Computed values

When the reaction Ni(iPr-amd)2* → Ni(CH3CH(CH3)NC(CH3)NC(CH3)CH3)(iPr-amd)* + H* on Al/Ni-terminated NiAl(110) precovered with 0.6 iPr-amd per nm² (1.64 nm² cell, iPr-amd: N,N'-diisopropylacetamidinate) is calculated with harmonic transition-state theory on RPBE//rev-vdW-DF2 (remark: the layer rearranges into a higher form than its reference, and a lower one may exist; may be too fast, as any rise to the separated fragments isn't counted; the reactant is unbound in this method, so this means little), the log10(kf/s⁻¹) at 200 °C is -1.8, the log10(kf/s⁻¹) at 300 °C is 0.9 and the log10(kf/s⁻¹) at 400 °C is 2.8.